Computed values

compound, symmetry, system, method, remark, result
amorphous oxide of In and Zn in the atomic ratio 2:1, -, "O atom (bonded to 3 In; 2.58 Å from the defect) at an O vacancy with one H 3.1 Å away (charge -1; as H on metal; the missing O was bonded to 3 In; the metals nearest to the vacant site are In at 1.5 Å, In at 2.1 Å, In at 2.4 Å, Zn at 2.4 Å and In at 3.6 Å)", HSE06 on r2SCAN geometries, "such values missed their lab check; a learned potential made the glass; it may ionize in a larger cell; metals trap two of the electrons, and in HSE06 such forms are almost never as stable as charge +1; includes a lasting rearrangement of the glass", oxygen-17 quadrupolar coupling C_Q 4.90 MHz
amorphous oxide of Ga and Zn in the atomic ratio 1:1, -, "Ga atom (bonded to 4 O; 3.68 Å from the defect) at an O vacancy (charge +2; the missing O was bonded to 2 Ga and 1 Zn; nearest metals Ga at 1.6 Å, Ga at 2.0 Å, Zn at 2.0 Å, Zn at 3.0 Å and Zn at 3.4 Å)", HSE06 on r2SCAN geometries, such values missed their lab check; a learned potential made the glass; includes a lasting rearrangement of the glass, ⁷¹Ga quadrupole coupling constant (C_Q) 11.9 MHz
BF₃ on GaN(0001) where each top Ga atom carries either NH₂ (three in four) or NH₃ (one in four), -, "undissociated, 0.95 molecules/nm²", ωB97M-V//r2SCAN+rVV10, not checked against measurements; the slab has an unscreened polarization field, adsorption energy (negative if bound) -1.10 eV
bare TiN(100), -, "N atom (in C3H8N; bonded to 2 C, and to Ti of the surface) of the adsorbed product of the step Zr(NEtMe)4 → Zr(NEtMe)3* + NEtMe*, coverage 0.86 per nm²", PBEsol ΔSCF on r2SCAN+rVV10 geometries, not checked against measurements; the product may have lower forms; the hole is probably overscreened in this small cell, "core-level N 1s binding-energy shift (relative to N bonded to 2 C and Zr in gaseous Zr(NEtMe)4, after adding the adsorbate-free surface's work function) -1.95 eV"
MgZn₇Se₈, F-43m, "substitutional Ca on the Mg site (Ca_Mg), ordered phase of the alloy, optimal growth conditions for incorporation, chemical potentials of -4.59 eV (Ca) and -2.91 eV (Mg) relative to their elemental references", r2SCAN with HSE06 band edges, not checked against measurements, energy of formation for net charge +2 with the electron chemical potential at the VBM 1.65 eV; energy of formation for net charge 0 with the electron chemical potential at the VBM 1.31 eV; E_form (E_F at midgap) 1.31 eV
the gas-phase dissociation Mn(SiH3)(CO)5⁻ → Mn(CO)5 + SiH3⁻, -, -, ωB97M-V//ωB97X-D3(BJ), not checked against measurements, dissociation energy at 0 K 1.84 eV
Pd₂Si, P-62m, "solute Re atoms, element-rich limits at μ_i = μ_i(pure element) or where a vacancy formation energy reaches zero, other compounds neglected", optB86b-vdW on r2SCAN geometries, not checked against measurements; this route is in doubt, "equilibrium activation energy for diffusion by the interstitial mechanism, relative to its most stable site (Pd-rich limit) 2.93 eV; equilibrium activation energy for diffusion by the interstitial mechanism, relative to its most stable site (Si-rich limit) 3.94 eV"
atomic Br adsorbed on Mo(321) precovered with 6.3 Br per nm², -, 1.11 nm² cell, rev-vdW-DF2, -, "d_min(Br–Mo), adsorbate Br to surface Mo 2.58 Å"